First-principles data

r2SCAN gives VZn in Cmme an interband imaginary permittivity ε″ at 0.5 eV of 64, an interband imaginary permittivity ε″ at 0.75 eV of 51, an interband imaginary permittivity ε″ at 1 eV of 26, an interband imaginary permittivity ε″ at 1.25 eV of 24, an interband imaginary permittivity ε″ at 1.5 eV of 34 and an interband imaginary permittivity ε″ at 2 eV of 23.
r2SCAN gives SrPtIrO6 in P312 a shear elastic modulus of 40.9 GPa, a Young's modulus (Y) of 109 GPa, a Poisson's ratio of 0.33, a density of 7.47 g/cm³, a bulk modulus of 94.6 GPa and a universal anisotropy index (5G_V/GR + KV/KR − 6) of 0.73.
r2SCAN predicts that Ti3Ag2 in I4/mmm (remark: metallic, and in good metals electrons carry most of the heat) has a B/G ratio of 3.31, a longitudinal wave speed cL of 4.87 km/s, a transverse elastic wave velocity vt of 2.26 km/s, a Debye-averaged speed of sound of 2.54 km/s, a Debye temp. of 294 K and a minimum lattice thermal conductivity of 0.79 W/m-K.
r2SCAN predicts that K4RhO4 in C2/m has a magnetic moment per atom of 0.0 Bohr magnetons per atom.
r2SCAN predicts that YZrGa in P4/nmm has a product of resistivity and electron mean free path along the least favourable axis of 29.5 ×10⁻¹⁶ Ω m² and a spin polarization of the current of 26 %.
r2SCAN gives NaMg4Pd5 in P4/mmm a density of states at the Fermi level of 0.26 per eV per atom.
r2SCAN predicts that Sr2CaGa2 in P4/mbm has a local magnetic moment on Ca of 0.05 μB.
r2SCAN+rVV10 gives Cs3La2NpSe6 in C2/m an energy separation to the next valence band of the same spin of 0.00 eV.
r2SCAN+SOC predicts that Sr2PbZrO6 in P21/c has a r2SCAN band gap with spin-orbit coupling of 2.84 eV.
r2SCAN predicts that Zr2ZnIn5 in Pbam has an In 5p orbital occupancy per atom of 2.2 and a centroid of the occupied In 5p PDOS (EF = 0) of -3.91 eV.
r2SCAN+U gives Al4Cr2O9 in P-3c1 an ab-plane effective electron mass of 29 mₑ and an effective electron mass in the c direction of 7.0 mₑ.
r2SCAN+rVV10 gives Ba3Bi2 in P-3m1 an E_above_hull of 21 meV per atom, a cohesive energy of 3.51 eV per atom, a density of 6.00 g/cm³ and an energy of formation including the spin-orbit interaction of -1.141 eV per atom.